Computed values

Compound; Symmetry; Method; Remark; Formation energy [eV per atom]; lab value
LuIn2S4; Imma, No. 74; DFT (PBEsol); -; -1.03; -
Zn2HfTiO6; R3, No. 146; N12; -; -2.48; -
Ga5N2P3; Imm2; SOGGA; -; -0.31; -
Au2AgSn2; P3m1, No. 156; hybrid DFT (HSE06); doubtful: it includes the strain energy of another functional's geometry; -0.02; -
rubidium tribromide (RbBr3); P-1, No. 2; DFT (r2SCAN); -; -1.17; RbBr3 (Pnma): formation enthalpy = -100 kcal/mol, or -1.084 eV/atom (298 K)
Y2Si3; Fdd2, No. 43; TM; doubtful: it includes the strain energy of another functional's geometry; -0.78; -
VNb2Mn3; P4/mmm, No. 123; MS-PBEl; -; -0.18; -
BaHSI; P63mc, No. 186; PET-OMAD-S (machine-learned potential); -; -1.35; -
Ti4GaIn; P-6m2, No. 187; LAK; doubtful: it includes the strain energy of another functional's geometry; -0.22; -
KCdSbI5Br; P1, No. 1; PBEsol+D3(BJ); doubtful: it includes the strain energy of another functional's geometry; -1.03; -
In3AlPAs3; R3m, No. 160; TM; -; -0.21; -
Li2MgZnBi2; P-4m2; DFT (r2SCAN); -; -0.39; -
CaGa2Si2; P63/mmc, No. 194; DFT (r2SCAN); doubtful: it includes the strain energy of another functional's geometry; -0.22; -
V4Se3S5; Cm, No. 8; rVV10; -; -0.85; -
TaMoW6; Cmmm, No. 65; hybrid DFT (HSE06); doubtful: it includes the strain energy of another functional's geometry; -0.05; -
LuAuTe2; R-3m, No. 166; OFR2; -; -0.78; -
SnGe4S2Se3; R3m, No. 160; PET-OMat-S (machine-learned potential); -; -0.26; -
Sr2Cu; I4/mmm, No. 139; DFT (PBEsol); -; 0.06; -
Pt3ZrS5Te3; P3m1; HSE06+D3(BJ); doubtful: it includes the strain energy of another functional's geometry; -0.66; -
Sn2Ge2S3Se; Cm, No. 8; DFT (r2SCAN); doubtful: it relaxed to a cell whose proportions differ from the given one's by over 8%; -0.29; -
Ta3VWCr; Imm2, No. 44; DFT (r2SCAN); -; 0.05; -
Y6Si3Te2S; C2/m, No. 12; DFT (r2SCAN); -; -1.34; -
Cd2Be3STe4; R3m, No. 160; optPBE-vdW; -; -0.42; -
ScAgZrS4; Imma, No. 74; PET-OMAD-S (machine-learned potential); -; -1.44; -